First-principles data

Calculations on Se (P3221) (at 4.5 GPa) with WC (remark: doubtful: it includes the strain energy of another functional's geometry) yield a ΔH relative to C2/m of -53.90 meV per atom.
Calculations on Al2O3 (R3m) (at 7.5 GPa) with PBE+D3(BJ) (remark: doubtful: it includes the strain energy of another functional's geometry) yield a ΔH relative to C2/m of 60.98 meV per atom.